| compound | symmetry | theory | remark | result |
|---|---|---|---|---|
| cadmium tin selenide (CdSn4Se5) | I4/m | PBEsol | - | Hill shear modulus 24.99 GPa; VRH-averaged elastic modulus E 65.16 GPa; elastic stiffness c11 114.1 GPa; elastic stiffness c12 40.91 GPa; elastic stiffness c13 15.07 GPa; elastic stiffness c33 128.3 GPa |
| intermetallic YZrSn | P4/nmm | SevenNet-0 (machine-learned potential) | - | Hill shear modulus 17.24 GPa; VRH-averaged elastic modulus E 48.00 GPa; elastic stiffness c11 86.05 GPa; elastic stiffness c12 66.09 GPa; elastic stiffness c13 65.60 GPa; elastic stiffness c33 106.6 GPa |
| intermetallic CaZn2Al2 | P4/nmm | PET-OMat-S (machine-learned potential) | - | Hill shear modulus 24.54 GPa; VRH-averaged elastic modulus E 64.40 GPa; elastic stiffness c11 81.19 GPa; elastic stiffness c12 33.08 GPa; elastic stiffness c13 51.66 GPa; elastic stiffness c33 86.82 GPa |
| Bi3SbIn4O12 | Pm | PBEsol | - | Hill shear modulus 55.36 GPa; VRH-averaged elastic modulus E 146.7 GPa; highest zone-center phonon frequency of the computed cell 552.3 cm^-1; enthalpy of mixing ΔH_mix from the Pnma end members BiInO3 and SbInO3 2.450 meV atom⁻¹; ν_VRH 0.326; polycrystalline P-wave velocity 4.997 km s⁻¹ |
| AgHg2GaSeS3 | Cm | PBEsol | - | Hill shear modulus 17.60 GPa; VRH-averaged elastic modulus E 48.22 GPa; highest zone-center phonon frequency of the computed cell 323.1 cm^-1; enthalpy of mixing ΔH_mix from the I-42m end members AgHg2GaSe4 and AgHg2GaS4 2.647 meV atom⁻¹; ν_VRH 0.370; polycrystalline P-wave velocity 3.605 km s⁻¹ |
| In2BP3 | I-4m2 | PET-OMat-S (machine-learned potential) | - | Hill shear modulus 38.09 GPa; VRH-averaged elastic modulus E 98.45 GPa; elastic stiffness c11 129.3 GPa; elastic stiffness c12 38.14 GPa; elastic stiffness c13 60.25 GPa; elastic stiffness c33 141.1 GPa |
| barium titanium nitride (BaTiN2) | P4/nmm | PET-OMAD-S (machine-learned potential) | - | Hill shear modulus 48.70 GPa; VRH-averaged elastic modulus E 126.8 GPa; ν_VRH 0.302; polycrystalline P-wave velocity 5.504 km s⁻¹; transverse wave speed cT in a polycrystalline solid 2.933 km s⁻¹; θD from elastic constants 390.1 K |
| sodium iridium boride (NaIr3B) | P6/mmm | PET-OMAD-S (machine-learned potential) | - | Hill shear modulus 38.02 GPa; VRH-averaged elastic modulus E 107.6 GPa; elastic stiffness c11 306.7 GPa; elastic stiffness c12 142.1 GPa; elastic stiffness c13 144.7 GPa; elastic stiffness c33 456.7 GPa |
| V4CP2N | P-3m1 | PET-OMat-S (machine-learned potential) | - | Hill shear modulus 121.9 GPa; VRH-averaged elastic modulus E 306.2 GPa; elastic stiffness c11 320.8 GPa; elastic stiffness c12 113.1 GPa; elastic stiffness c13 162.1 GPa; elastic stiffness c33 393.8 GPa |
| NaSnAs | P3m1 | PET-MAD-S 1.6 (machine-learned potential) | - | Hill shear modulus 18.55 GPa; VRH-averaged elastic modulus E 46.76 GPa; elastic stiffness c11 71.83 GPa; elastic stiffness c12 22.16 GPa; elastic stiffness c13 16.64 GPa; elastic stiffness c33 46.39 GPa |
| Al3GaS2Se4 | Cm | MACE-MPA-0 (machine-learned potential) | - | Hill shear modulus 9.28 GPa; VRH-averaged elastic modulus E 24.88 GPa; highest zone-center phonon frequency of the computed cell 453.7 cm^-1; enthalpy of mixing ΔH_mix from the I41md end members Ga2SSe2 and Al2SSe2 1.562 meV atom⁻¹; ν_VRH 0.340; polycrystalline P-wave velocity 3.496 km s⁻¹ |
| Rh3PtAl4 | P4/mmm | MACE-MPA-0 (machine-learned potential) | doubtful: the cell is unstable against strain in DFT | Hill shear modulus 65.48 GPa; VRH-averaged elastic modulus E 176.7 GPa; elastic stiffness c11 246.6 GPa; elastic stiffness c12 165.0 GPa; elastic stiffness c13 174.2 GPa; elastic stiffness c33 236.2 GPa |
| Hf2CS | R3m | SevenNet-l3i5 (machine-learned potential) | - | Hill shear modulus 85.24 GPa; VRH-averaged elastic modulus E 221.2 GPa; relative total energy (P63/mmc phase taken as zero) 51.45 meV atom⁻¹; ν_VRH 0.297; polycrystalline P-wave velocity 5.180 km s⁻¹; transverse wave speed cT in a polycrystalline solid 2.781 km s⁻¹ |
| intermetallic Ca2PdIn | P4/mmm | PET-OMat-S (machine-learned potential) | doubtful: it relaxed to a cell whose proportions differ from the given one's by over 8% | Hill shear modulus 20.51 GPa; VRH-averaged elastic modulus E 52.97 GPa; elastic stiffness c11 71.70 GPa; elastic stiffness c12 28.42 GPa; elastic stiffness c13 32.46 GPa; elastic stiffness c33 53.13 GPa |
| Hg3ZnSe2Te2 | R3m | PBEsol | - | Hill shear modulus 15.83 GPa; VRH-averaged elastic modulus E 42.78 GPa; elastic stiffness c11 73.06 GPa; elastic stiffness c12 36.79 GPa; elastic stiffness c13 33.11 GPa; elastic stiffness c33 80.66 GPa |
| BaLaIn4 | P6/mmm | MACE-MPA-0 (machine-learned potential) | - | Hill shear modulus 17.65 GPa; VRH-averaged elastic modulus E 43.33 GPa; elastic stiffness c11 67.68 GPa; elastic stiffness c12 16.05 GPa; elastic stiffness c13 19.82 GPa; elastic stiffness c33 23.53 GPa |